DFT results

At the r2SCAN+rVV10 level, La4NSe2S (P2/m, no. 10) shows a selenium 4p occupation number per atom of 4.5, a normalized first moment of the occupied Se 4p projected density of states about EF of -3.97 eV, a sulfur 3p occupation number per atom of 4.4 and a normalized first moment of the occupied S 3p projected density of states about EF of -4.70 eV.
At the DFT (r2SCAN) level, In2AuIr2La5 (P4/mbm, no. 127) shows an unscreened intraband plasma energy of 2.54 eV, a lowest unscreened intraband plasma energy over electric-field directions of 1.93 eV, a first (lowest) plasmon energy of 11.78 eV, a −Re(ε)/Im(ε) at a wavelength of 633 nm of 0.16, an opaque-surface solar absorptance α_sol of 42 % and a visible transmittance T_vis at a film thickness of 10 nm of 29 %.
At the r2SCAN+rVV10 shifted to the HSE06 gap level, C8H5FeNO2 (P212121) shows an a-axis refractive index at 589 nm of 1.80, a nb(589 nm) of 1.82 and a refractive index for 589 nm light polarised parallel to the c-axis of 1.80.
According to r2SCAN+rVV10, Bi3Sn2Ca2 (C2/m, no. 12) has an elastic stiffness C46 of -1.7 GPa.
At the DFT (r2SCAN) level, HoTbRb2O4 (P2/m, no. 10) shows an electron effective mass mn* (density of states) of 0.76 m₀, a 300 K effective density of conduction-band states NC of 1.7e+19 per cm³, a spacing of the two lowest CBs of 0.07 eV, an effective hole mass of 2.2 m₀, a density of states effective mass of holes of 6.6 m₀ and an effective density of states in the valence band at 300 K of 4.3e+20 per cm³.
At the r2SCAN+rVV10 level, TlMo3Se3 (P63/m) shows a real part of the dielectric constant at a wavelength of 633 nm of 20 and an imaginary part of the dielectric constant at a wavelength of 633 nm of 4.6.
At the r2SCAN+rVV10 level, BiSb2 (C2/m, no. 12) shows an electric field gradient (EFG) Vzz at bismuth nuclei of 9.94 ×10²¹ V/m², an EFG asymmetry parameter η at the Bi site of 0.63, a Bi quadrupolar coupling constant CQ (absolute value) of 101 MHz and a max. NQR freq. (Bi) of 16.3 MHz.
According to r2SCAN+rVV10, C4H11AuBIN2 (P-1, no. 2) has an I quadrupolar coupling constant CQ (absolute value) of 928 MHz and a max. NQR freq. (I) of 278 MHz.
At the DFT (r2SCAN) level, YbAtF (P4/nmm, no. 129) shows a non-SOC r2SCAN band gap of 0.56 eV.
According to DFT (r2SCAN), Ir3BiBa2O12 (C2/m, no. 12) has a max. atomic-sphere spin moment ms of 0.72 μB.
At the DFT (r2SCAN) level, MnTa4Ge (P4/mcc, no. 124) shows a mean Bader atomic volume of tantalum of 16.8 Å^3, a mean Bader atomic volume of manganese of 14.4 Å^3 and a mean Bader atomic volume of germanium of 18.0 Å^3.
According to r2SCAN shifted to the HSE06 gap, SiO2 (I-4, no. 82) has an E_onset (direct absorption, α = 1/μm) of 9.05 eV, a calculated optical absorption onset relative to Eg of 1.47 eV, an E_onset (direct absorption, α = 10/μm) of 9.54 eV, a direct absorption coefficient at 589 nm of 0.00 per μm and an ideal PCE at 0.5 μm absorber thickness (direct transitions only) of 0.0 %.